| Formula | Space group | Case | Functional | Remark | Result |
|---|---|---|---|---|---|
| Ni3Zn | I4/mmm, no. 139 | - | r²SCAN+SOC | doubtful: the average over energy may be far from the value at the Fermi level itself, and can even change the other way | density of states within about 0.2 eV of the Fermi energy 0.890 states/eV per atom |
| HfRh5 | Cmmm, no. 65 | - | DFT-r2SCAN | - | density of states within about 0.2 eV of the Fermi energy 1.086 states/eV per atom |
| AgCuIn2 | P-6m2, no. 187 | on the lattice of PdCuIn2 | BEEF-vdW | - | density of states within about 0.2 eV of the Fermi energy 0.336 states/eV per atom; average Fermi velocity 10.06 10⁵ m/s |
| RhCo | Pm-3m, no. 221 | - | vdW-DF-cx | - | density of states within about 0.2 eV of the Fermi energy 1.737 states/eV per atom; average Fermi velocity 2.771 10⁵ m/s; spin polarisation in the vicinity of the Fermi level -52.03 %; maximum atom-resolved spin moment 1.977 μB |
| Cr3C2 | Cmcm, no. 63 | +1.2% uniaxial strain along [010] | optB86b-vdW | - | density of states within about 0.2 eV of the Fermi energy 0.735 states/eV per atom |
| RuPd3Ge2Si2 | P4mm, no. 99 | +1.5% biaxial strain in the (001) plane | BLYP | - | density of states within about 0.2 eV of the Fermi energy 0.231 states/eV per atom; spin polarisation in the vicinity of the Fermi level 21.10 %; maximum atom-resolved spin moment 0.497 μB |
| V6MoFe | P4/mmm, no. 123 | +2.4% biaxial strain in the (001) plane | DFT-r2SCAN | - | density of states within about 0.2 eV of the Fermi energy 1.029 states/eV per atom; direction-averaged in-plane stress σip (positive for tension) 8.100 GPa |
| Hf2NbAl | Cmcm | -3% uniaxial strain along [001], other dimensions held | DFT-r2SCAN | - | density of states within about 0.2 eV of the Fermi energy 0.749 states/eV per atom; strain energy Es 12.31 meV/atom; longitudinal stress in uniaxial tension (+) or compression (−) -6.887 GPa |
| Au2In2Sn | P-3m1, no. 164 | - | MS2 | doubtful: the k-mesh, or the interpolation on it, may be too coarse | density of states within about 0.2 eV of the Fermi energy 0.389 states/eV per atom |
| α-CTa2 | P-3m1, no. 164 | - | DFT-PBEsol | - | density of states within about 0.2 eV of the Fermi energy 0.237 states/eV per atom; average Fermi velocity 4.443 10⁵ m/s |
| Hf4AuAsO2 | P-6m2, no. 187 | - | DFT-r2SCAN | - | density of states within about 0.2 eV of the Fermi energy 0.469 states/eV per atom |
| Co3Si | P63/mmc, no. 194 | +2% uniaxial strain along [0001] | WC | - | density of states within about 0.2 eV of the Fermi energy 1.125 states/eV per atom |
| Au3SbO6 | Cmmm | - | DFT-PBEsol | - | density of states within about 0.2 eV of the Fermi energy 0.408 states/eV per atom |
| CuGeF6 | R-3, no. 148 | - | OFR2 | - | density of states within about 0.2 eV of the Fermi energy 0.568 states/eV per atom; spin polarisation in the vicinity of the Fermi level -100 %; maximum atom-resolved spin moment 0.785 μB |
| RuNi3Ge2Si2 | Amm2, no. 38 | - | DFT (LDA) | - | density of states within about 0.2 eV of the Fermi energy 0.214 states/eV per atom |
| Si5GeC4 | Imm2, no. 44 | -2% uniaxial strain along [100] | DFT-PBEsol | - | density of states within about 0.2 eV of the Fermi energy 0.096 states/eV per atom; strain energy Es 4.456 meV/atom; longitudinal stress in uniaxial tension (+) or compression (−) -6.514 GPa |
| Y3AgPd2Si2Ge | Amm2, no. 38 | - | DFT (LDA) | - | density of states within about 0.2 eV of the Fermi energy 0.576 states/eV per atom |
| BaCaN4 | C2, no. 5 | +3% shear strain between [001] and [010] | DFT-r2SCAN | - | density of states within about 0.2 eV of the Fermi energy 0.444 states/eV per atom; strain energy Es 1.626 meV/atom; σ_shear 1.091 GPa |
| Sb2Ga2SSe5 | P-3m1, no. 164 | -0.5% uniaxial strain along [11-20] | HSE12s | - | density of states within about 0.2 eV of the Fermi energy 0.100 states/eV per atom |
| HfCu4Zn | F-43m, no. 216 | - | SCAN | - | density of states within about 0.2 eV of the Fermi energy 0.168 states/eV per atom |
| Cu2Ni3Sn2 | C2/m, no. 12 | +1.5% biaxial strain in the (001) plane, other dimensions held | DFT-r2SCAN | - | density of states within about 0.2 eV of the Fermi energy 0.573 states/eV per atom; strain energy Es 4.949 meV/atom; direction-averaged in-plane stress σip (positive for tension) 3.344 GPa |
| NbW2Mo4 | C2/m | +1.6% uniaxial strain along [001], other dimensions held | DFT-PBEsol | - | density of states within about 0.2 eV of the Fermi energy 0.497 states/eV per atom; longitudinal stress in uniaxial tension (+) or compression (−) 6.429 GPa |
| CeCo3B2 | P6/mmm, no. 191 | +2% biaxial strain in the (0001) plane | GAM | - | density of states within about 0.2 eV of the Fermi energy 0.817 states/eV per atom; strain energy Es 7.879 meV/atom; direction-averaged in-plane stress σip (positive for tension) 5.686 GPa |
| RhAu8 | I4/mmm | +3% uniaxial strain along [001] | DFT-r2SCAN | - | density of states within about 0.2 eV of the Fermi energy 0.423 states/eV per atom; strain energy Es 1.787 meV/atom; longitudinal stress in uniaxial tension (+) or compression (−) 1.628 GPa |
| CaAg2Ga3 | P6/mmm, no. 191 | - | AM05 | - | density of states within about 0.2 eV of the Fermi energy 0.285 states/eV per atom |
| Ru3PtNi2 | P3m1 | - | DFT (LDA) | - | density of states within about 0.2 eV of the Fermi energy 1.291 states/eV per atom; spin polarisation in the vicinity of the Fermi level -34.52 %; maximum atom-resolved spin moment 0.534 μB; mL (most magnetic element) 0.039 μB |
| UAl2 | Fd-3m, no. 227 | +1.6% uniaxial strain along [001] | r²SCAN+SOC | - | density of states within about 0.2 eV of the Fermi energy 1.310 states/eV per atom; maximum atom-resolved spin moment 2.323 μB; largest single-atom μ_orb (magnitude) 1.790 μB |
| PbZnSe2 | P4/mmm, no. 123 | - | DFT-PBEsol | - | density of states within about 0.2 eV of the Fermi energy 0.323 states/eV per atom |
| Sn6NO | R-3, no. 148 | on the lattice of V6NO | DFT-HSE06 | - | density of states within about 0.2 eV of the Fermi energy 0.393 states/eV per atom |
| PdNb2Se6 | - | sheet, on the lattice of PdNb2S6 | DFT-r2SCAN | - | density of states within about 0.2 eV of the Fermi energy 0.193 states/eV per atom |
| PtTlSe | C2/m, no. 12 | - | DFT-PBEsol | - | density of states within about 0.2 eV of the Fermi energy 0.189 states/eV per atom |
| HfTe | P4/nmm, no. 129 | +3.6% biaxial strain in the (001) plane, other dimensions held | HSE06+D3(BJ) | doubtful: it relaxed to a cell whose proportions differ from the given one's by over 8% | density of states within about 0.2 eV of the Fermi energy 0.433 states/eV per atom; average Fermi velocity 3.014 10⁵ m/s; strain energy Es 48.62 meV/atom; direction-averaged in-plane stress σip (positive for tension) 8.904 GPa |